First-principles data

- a 5-layer stack of WS2 in AbA BcB CaC AbA BaB stacking, sites lettered from the bottom, anions in capitals: optB86b-vdW (remark: not checked against measurements) vertical distance between the adjacent surface atomic planes of layers 1 and 2, counted from the bottom 3.066 angstrom, vertical distance between the adjacent surface atomic planes of layers 2 and 3, counted from the bottom 3.065 angstrom, vertical distance between the adjacent surface atomic planes of layers 3 and 4, counted from the bottom 3.065 angstrom, vertical distance between the adjacent surface atomic planes of layers 4 and 5, counted from the bottom 3.074 angstrom
- low-density amorphous structure of InGaZnO₄ at 4.75 grams per cubic centimetre, O atom (bonded to 2 In and 2 Zn; 3.02 Å from the defect) at an O vacancy holding one H (charge +1; as H on metal; the missing O was bonded to 2 In, 1 Ga and 1 Zn; nearest metals Ga at 2.0 Å, In at 2.0 Å, In at 2.5 Å, Zn at 2.8 Å and Zn at 3.5 Å): LAK on r²SCAN geometries (remark: such values missed their lab check; a learned potential made the glass) NQCC C_Q for ¹⁷O -1.89 MHz
- SiMeCl3 adsorbed on amorphous HfO2 with 6.7 OH per nm², coverage 0.84 per nm², intact: rev-vdW-DF2//r²SCAN+rVV10 (remark: not checked against measurements; one small patch, and a learned potential made the glass; at best metastable, as a reacted form is lower in r2SCAN+rVV10; a bond of the surface opens) energy of adsorption, negative when adsorption is favorable -0.90 eV
- C substituting for O in an orthorhombic Hf₀.₅Zr₀.₅O₂ stack between TiN(111) electrodes with 5.6 nm⁻² excess O, 1.4 angstrom from the electrode's outer atomic plane at interface no. 1, bonding partners 2 Hf and 3 Ti, 6.3×10¹³ per square centimetre: LAK (remark: one site in one model; not checked against measurements) defect formation energy with E_F fixed at the electrode's Fermi level and graphite and O₂ molecules as reservoirs 3.52 eV